DFT results

| compound | space group | system | theory | remark | result |
|---|---|---|---|---|---|
| oxygen vacancy in amorphous In–Nb–O (In:Nb = 5:1) | - | per-site values, averaged | HISS + transition-state theory with r2SCAN prefactors | a learned potential made the glass; not checked against measurements; leaves out hops that are too fast for the theory, which lowers the mean | log10 of the lowest-barrier hop's rate per second (charge +2, the vacancy moves, at 100 °C) 4.1; log10 of the lowest-barrier hop's rate per second (charge +2, the vacancy moves, at 250 °C) 6.0; log10 of the lowest-barrier hop's rate per second (charge +2, the vacancy moves, at 400 °C) 7.5 |
| wurtzite GaN | P63mc | Fe on Ga's site next to Li on Ga's site, charge -2, Cs symmetry, local vibrational mode: the 2nd highest of 9, mostly of atoms other than the defect's Li | r2SCAN meta-GGA | may lie within the host's longitudinal optical band | share of the mode's kinetic energy (on an N 2.03 Å from the defect's Li) 0.33; share of the mode's kinetic energy (on an N 2.02 Å from the defect's Li, the higher in share of 2 such) 0.12; share of the mode's kinetic energy (on an N 2.05 Å from the defect's Li) 0.11; share of the mode's kinetic energy (on an N 2.02 Å from the defect's Li, the lower in share of 2 such) 0.11 |